DFT results

Crystal; Space group; Method; Remark; net magnetic moment μ [μ_B/atom]
HgZn2Se3; Imm2; r2SCAN; -; 0.00
sillimanite (Al2SiO5); Pnma; r2SCAN+rVV10; -; 0.00
rhombohedral Sc2(CN2)3; R-3c; r2SCAN; -; 0.00
tetragonal BeCdSn2P4; I-4; r2SCAN; -; 0.00
monoclinic Sc7Ga2Te2; C2/m; r2SCAN+rVV10; the magnetic order is undecided; 0.23
tetragonal AgMg2AlS4; I-42m; r2SCAN+rVV10; -; 0.00
monoclinic MgZn2Se3; Cc; r2SCANh; -; 0.00
orthorhombic Y3In5; Cmcm; r2SCAN; -; 0.00